| Crystal | Space group | Case | Theory | Energy of formation [eV/atom] |
|---|---|---|---|---|
| ScZnGa | #186 | - | r²SCAN | -0.6 |
| CaPbSiO5 | #15 | - | PBE | -2.1 |
| Li3InP2 | I-42d | - | r²SCAN | -0.7 |
| U2TaC3 | #187 | - | r²SCAN | -0.5 |
| W5Os3B2C5 | R3m | no spin | r²SCAN | -0.1 |
| Cs2PdAs2 | #63 | - | PBE | -0.5 |
| AlNbN2 | #186 | - | r²SCAN | -1.2 |
| Li5CuTe3 | #156 | - | HSEsol | -1.0 |